Relaxed structures from a DFT study of these cases:
- an antiparallel bilayer of CdI2-type PbBr2 in AbC AcB stacking; sites lettered from the bottom, anions in capitals
- an antiparallel bilayer of CdI2-type PbBr2 midway between AbC AcB and AbC BaC stacking; sites lettered from the bottom, anions in capitals
- an antiparallel bilayer of CdI2-type PbBr2 in AbC CbA stacking; sites lettered from the bottom, anions in capitals
- an antiparallel bilayer of CdI2-type PbBr2 sliding from AbC AcB to AbC BaC stacking; sites lettered from the bottom, anions in capitals
- an antiparallel bilayer of CdI2-type PbBr2 with its upper layer shifted 1/6 of the cell's long diagonal from AbC CbA stacking; sites lettered from the bottom, anions in capitals
- an antiparallel bilayer of CdI2-type PbBr2 with its upper layer shifted 5/12 of the cell's long diagonal from AbC CbA stacking; sites lettered from the bottom, anions in capitals

They can include metastable forms, forms that only their symmetry keeps from distorting, and reference structures, such as a clean host or a free molecule. Many lattices were held, and may come from another functional.

A free-standing sheet (4 Br and 2 Pb atoms), relaxed in r2SCAN+rVV10:
6
Lattice="3.7889 -2.1875 0 3.7889 2.1875 0 0 0 24" pbc="T T F"
Br 0 0 6.68
Pb 2.526 0 8.376
Br 5.052 0 10.072
Br 5.052 0 13.928
Pb 2.526 0 15.624
Br 0 0 17.32

A free-standing sheet (4 Br and 2 Pb atoms), relaxed in r2SCAN+rVV10 with the layers' lateral shift held:
6
Lattice="3.7889 -2.1875 0 3.7889 2.1875 0 0 0 24" pbc="T T F"
Br 0.002 0 6.839
Pb 2.535 0 8.536
Br 5.041 0 10.231
Br 6.325 0 13.769
Pb 3.782 0 15.464
Br 1.26 0 17.161

A free-standing sheet (4 Br and 2 Pb atoms), relaxed in r2SCAN+rVV10:
6
Lattice="3.7889 -2.1875 0 3.7889 2.1875 0 0 0 24" pbc="T T F"
Br 0 0 7.118
Pb 2.526 0 8.815
Br 5.052 0 10.508
Br 0 0 13.493
Pb 5.052 0 15.184
Br 2.526 0 16.881

A free-standing sheet (4 Br and 2 Pb atoms), relaxed in r2SCAN+rVV10 with the layers' lateral shift held:
6
Lattice="3.7889 -2.1875 0 3.7889 2.1875 0 0 0 24" pbc="T T F"
Br 7.576 0 7.067
Pb 2.519 0 8.764
Br 5.06 0 10.457
Br 0.627 0 13.544
Pb 5.685 0 15.236
Br 3.161 0 16.932

A free-standing sheet (4 Br and 2 Pb atoms), relaxed in r2SCAN+rVV10 with the layers' lateral shift held:
6
Lattice="3.7889 -2.1875 0 3.7889 2.1875 0 0 0 24" pbc="T T F"
Br 0.001 0 7.031
Pb 2.523 0 8.727
Br 5.054 0 10.42
Br 1.265 0 13.58
Pb 6.312 0 15.273
Br 3.79 0 16.969

A free-standing sheet (2 Br and 1 Pb atoms), relaxed in r2SCAN+rVV10:
3
Lattice="3.7624 -2.1875 0 3.7624 2.1875 0 0 0 18" pbc="T T F"
Br 7.518 0 7.294
Pb 2.508 0 9
Br 5.023 0 10.706

A free-standing sheet (2 Br and 1 Pb atoms), relaxed in r2SCAN+rVV10:
3
Lattice="3.8154 -2.1875 0 3.8154 2.1875 0 0 0 18" pbc="T T F"
Br 0.006 0 7.313
Pb 2.544 0 9
Br 5.081 0 10.687

A free-standing sheet (4 Br and 2 Pb atoms), relaxed in rev-vdW-DF2:
6
Lattice="3.7882 -2.1871 0 3.7882 2.1871 0 0 0 25" pbc="T T F"
Br 0 0 7.167
Pb 2.525 0 8.885
Br 5.051 0 10.603
Br 5.051 0 14.397
Pb 2.525 0 16.115
Br 0 0 17.833

A free-standing sheet (4 Br and 2 Pb atoms), relaxed in rev-vdW-DF2 with the layers' lateral shift held:
6
Lattice="3.7882 -2.1871 0 3.7882 2.1871 0 0 0 25" pbc="T T F"
Br 0.003 0 7.318
Pb 2.535 0 9.036
Br 5.039 0 10.754
Br 6.325 0 14.246
Pb 3.78 0 15.964
Br 1.259 0 17.682

A free-standing sheet (4 Br and 2 Pb atoms), relaxed in rev-vdW-DF2:
6
Lattice="3.7882 -2.1871 0 3.7882 2.1871 0 0 0 25" pbc="T T F"
Br 0 0 7.59
Pb 2.525 0 9.308
Br 5.051 0 11.023
Br 0 0 13.977
Pb 5.051 0 15.692
Br 2.525 0 17.41

A free-standing sheet (4 Br and 2 Pb atoms), relaxed in rev-vdW-DF2 with the layers' lateral shift held:
6
Lattice="3.7882 -2.1871 0 3.7882 2.1871 0 0 0 25" pbc="T T F"
Br 7.575 0 7.537
Pb 2.519 0 9.255
Br 5.059 0 10.971
Br 0.626 0 14.029
Pb 5.684 0 15.745
Br 3.16 0 17.463

A free-standing sheet (4 Br and 2 Pb atoms), relaxed in rev-vdW-DF2 with the layers' lateral shift held:
6
Lattice="3.7882 -2.1871 0 3.7882 2.1871 0 0 0 25" pbc="T T F"
Br 0 0 7.5
Pb 2.524 0 9.218
Br 5.052 0 10.934
Br 1.264 0 14.066
Pb 6.312 0 15.782
Br 3.789 0 17.5

A free-standing sheet (2 Br and 1 Pb atoms), relaxed in rev-vdW-DF2:
3
Lattice="3.7617 -2.1871 0 3.7617 2.1871 0 0 0 18" pbc="T T F"
Br 7.517 0 7.272
Pb 2.508 0 9
Br 5.022 0 10.728

A free-standing sheet (2 Br and 1 Pb atoms), relaxed in rev-vdW-DF2:
3
Lattice="3.8147 -2.1871 0 3.8147 2.1871 0 0 0 18" pbc="T T F"
Br 0.006 0 7.291
Pb 2.543 0 9
Br 5.08 0 10.709

A free-standing sheet (4 Br and 2 Pb atoms), relaxed in optB86b-vdW:
6
Lattice="3.7693 -2.1762 0 3.7693 2.1762 0 0 0 25" pbc="T T F"
Br 0 0 7.158
Pb 2.513 0 8.885
Br 5.026 0 10.613
Br 5.026 0 14.387
Pb 2.513 0 16.115
Br 0 0 17.842

A free-standing sheet (4 Br and 2 Pb atoms), relaxed in optB86b-vdW with the layers' lateral shift held:
6
Lattice="3.7693 -2.1762 0 3.7693 2.1762 0 0 0 25" pbc="T T F"
Br 0.004 0 7.312
Pb 2.522 0 9.039
Br 5.012 0 10.765
Br 6.295 0 14.235
Pb 3.761 0 15.961
Br 1.252 0 17.688

A free-standing sheet (4 Br and 2 Pb atoms), relaxed in optB86b-vdW:
6
Lattice="3.7693 -2.1762 0 3.7693 2.1762 0 0 0 25" pbc="T T F"
Br 0 0 7.574
Pb 2.513 0 9.301
Br 5.026 0 11.024
Br 0 0 13.976
Pb 5.026 0 15.699
Br 2.513 0 17.425

A free-standing sheet (4 Br and 2 Pb atoms), relaxed in optB86b-vdW with the layers' lateral shift held:
6
Lattice="3.7693 -2.1762 0 3.7693 2.1762 0 0 0 25" pbc="T T F"
Br 7.537 0 7.521
Pb 2.506 0 9.248
Br 5.034 0 10.973
Br 0.623 0 14.027
Pb 5.656 0 15.752
Br 3.144 0 17.479

A free-standing sheet (4 Br and 2 Pb atoms), relaxed in optB86b-vdW with the layers' lateral shift held:
6
Lattice="3.7693 -2.1762 0 3.7693 2.1762 0 0 0 25" pbc="T T F"
Br 0.001 0 7.486
Pb 2.511 0 9.213
Br 5.027 0 10.937
Br 1.258 0 14.063
Pb 6.28 0 15.787
Br 3.77 0 17.514

A free-standing sheet (2 Br and 1 Pb atoms), relaxed in optB86b-vdW:
3
Lattice="3.7429 -2.1762 0 3.7429 2.1762 0 0 0 18" pbc="T T F"
Br 7.479 0 7.264
Pb 2.495 0 9
Br 4.997 0 10.736

A free-standing sheet (2 Br and 1 Pb atoms), relaxed in optB86b-vdW:
3
Lattice="3.7957 -2.1762 0 3.7957 2.1762 0 0 0 18" pbc="T T F"
Br 0.006 0 7.282
Pb 2.53 0 9
Br 5.055 0 10.718

A free-standing sheet (4 Br and 2 Pb atoms), relaxed in LDA:
6
Lattice="3.7083 -2.141 0 3.7083 2.141 0 0 0 24" pbc="T T F"
Br 0 0 6.801
Pb 2.472 0 8.486
Br 4.944 0 10.175
Br 4.944 0 13.825
Pb 2.472 0 15.514
Br 0 0 17.199

A free-standing sheet (4 Br and 2 Pb atoms), relaxed in LDA with the layers' lateral shift held:
6
Lattice="3.7083 -2.141 0 3.7083 2.141 0 0 0 24" pbc="T T F"
Br 0.001 0 6.949
Pb 2.479 0 8.633
Br 4.936 0 10.322
Br 6.188 0 13.678
Pb 3.703 0 15.366
Br 1.234 0 17.051

A free-standing sheet (4 Br and 2 Pb atoms), relaxed in LDA:
6
Lattice="3.7083 -2.141 0 3.7083 2.141 0 0 0 24" pbc="T T F"
Br 0 0 7.244
Pb 2.472 0 8.93
Br 4.944 0 10.618
Br 0 0 13.383
Pb 4.944 0 15.07
Br 2.472 0 16.755

A free-standing sheet (4 Br and 2 Pb atoms), relaxed in LDA with the layers' lateral shift held:
6
Lattice="3.7083 -2.141 0 3.7083 2.141 0 0 0 24" pbc="T T F"
Br 0 0 7.185
Pb 2.465 0 8.87
Br 4.952 0 10.559
Br 0.614 0 13.442
Pb 5.564 0 15.129
Br 3.093 0 16.814

A free-standing sheet (4 Br and 2 Pb atoms), relaxed in LDA with the layers' lateral shift held:
6
Lattice="3.7083 -2.141 0 3.7083 2.141 0 0 0 24" pbc="T T F"
Br 0.001 0 7.14
Pb 2.47 0 8.826
Br 4.946 0 10.514
Br 1.237 0 13.486
Pb 6.179 0 15.174
Br 3.709 0 16.86

A free-standing sheet (2 Br and 1 Pb atoms), relaxed in LDA:
3
Lattice="3.6824 -2.141 0 3.6824 2.141 0 0 0 18" pbc="T T F"
Br 7.358 0 7.305
Pb 2.455 0 9
Br 4.916 0 10.695

A free-standing sheet (2 Br and 1 Pb atoms), relaxed in LDA:
3
Lattice="3.7343 -2.141 0 3.7343 2.141 0 0 0 18" pbc="T T F"
Br 0.007 0 7.325
Pb 2.49 0 9
Br 4.973 0 10.675

A free-standing sheet (4 Br and 2 Pb atoms), relaxed in r2SCAN+rVV10 with the layers' lateral shift held:
6
Lattice="3.7889 -2.1875 0 3.7889 2.1875 0 0 0 24" pbc="T T F"
Br 3.79 2.182 6.941
Pb 2.523 -0.007 8.637
Br 5.053 0.013 10.332
Br 1.264 0.534 13.668
Pb 6.312 0.554 15.363
Br 3.79 0.552 17.059
